## tetragonal Ru<sub>2</sub>Al<sub>3</sub> (I4/mmm), Li diffusion by exchange with a vacancy, at a Ru lattice site with a paired Ru vacancy, rich limits bounded by the pure elements or by spontaneously forming vacancies, no competing compounds included
optB86b-vdW on r2SCAN geometries results
remark: the same calculation in r2SCAN missed its lab check; an upper bound; diffusion in real samples may be far faster
Ru-rich activation energy for diffusion via equilibrium vacancies: 5.13 eV
Al-rich activation energy for diffusion via equilibrium vacancies: 3.46 eV

## Mo3Si (Pm-3n), V migration by the vacancy mechanism, on Mo's site, paired with a vacancy of Mo, rich limits set by the pure elements or spontaneous vacancies, ignoring other compounds
PBEsol on r2SCAN geometries results
remark: the same calculation in r2SCAN missed its lab check; diffusion in real samples may be far faster
Mo-rich activation energy for diffusion via equilibrium vacancies: 5.34 eV
Si-rich activation energy for diffusion via equilibrium vacancies: 4.84 eV

## TiSi2 (Cmcm), Bi migration by the vacancy mechanism, on Si's site, paired with a vacancy of Si, axes a < c < b, rich limits set by the pure elements or spontaneous vacancies, ignoring other compounds
r²SCAN results
remark: this method missed its lab check; diffusion in real samples may be far faster
Ti-rich activation energy for diffusion via equilibrium vacancies: 0.36 eV
Si-rich activation energy for diffusion via equilibrium vacancies: 1.07 eV

## hexagonal tantalum mononitride (TaN) (P-62m), Fe diffusion by exchange with a vacancy, at a Ta lattice site with a paired Ta vacancy, rich limits bounded by the pure elements or by spontaneously forming vacancies, no competing compounds included
optB86b-vdW on r2SCAN geometries results
remark: the same calculation in r2SCAN missed its lab check; may not be converged with the cell's size; diffusion in real samples may be far faster
Ta-rich activation energy for diffusion via equilibrium vacancies: 6.58 eV
N-rich activation energy for diffusion via equilibrium vacancies: 3.90 eV

## cubic hafnium mononitride (HfN) (Fm-3m), Cr diffusion by exchange with a vacancy, at a Hf lattice site with a paired Hf vacancy, rich limits bounded by the pure elements or by spontaneously forming vacancies, no competing compounds included
RPBE on r2SCAN geometries results
remark: the same calculation in r2SCAN missed its lab check; diffusion in real samples may be far faster
Hf-rich activation energy for diffusion via equilibrium vacancies: 3.70 eV
N-rich activation energy for diffusion via equilibrium vacancies: 2.94 eV

## orthorhombic iridium monosilicide (IrSi) (Pnma), Co diffusion by exchange with a vacancy, Si sublattice, paired with V_Si, lattice parameters b < a < c, rich limits at the elemental references or the onset of spontaneous vacancy formation, other compounds not considered
PBEsol on r2SCAN geometries results
remark: the same calculation in r2SCAN missed its lab check; an upper bound; diffusion in real samples may be far faster
Ir-rich activation energy for diffusion via equilibrium vacancies: 2.61 eV
Si-rich activation energy for diffusion via equilibrium vacancies: 4.06 eV

## cubic OsAl (Pm-3m), W diffusion by exchange with a vacancy, at an Al lattice site with a paired Al vacancy, rich limits bounded by the pure elements or by spontaneously forming vacancies, no competing compounds included
optB86b-vdW on r2SCAN geometries results
remark: the same calculation in r2SCAN missed its lab check; diffusion in real samples may be far faster
Os-rich activation energy for diffusion via equilibrium vacancies: 7.41 eV
Al-rich activation energy for diffusion via equilibrium vacancies: 8.15 eV

## RuSi (Pm-3m), Mn migration by the vacancy mechanism, on Ru's site, paired with a vacancy of Ru, rich limits set by the pure elements or spontaneous vacancies, ignoring other compounds
r²SCAN results
remark: this method missed its lab check; an upper bound; sensitive to the numerical settings; diffusion in real samples may be far faster
Ru-rich activation energy for diffusion via equilibrium vacancies: 4.91 eV
Si-rich activation energy for diffusion via equilibrium vacancies: 4.64 eV